Calculated properties

Crystal; Space group; Theory; Average volume per atom [Å³/atom]
Sr4Hf2ZrSnO12; P2/m; PBEsol; 13.5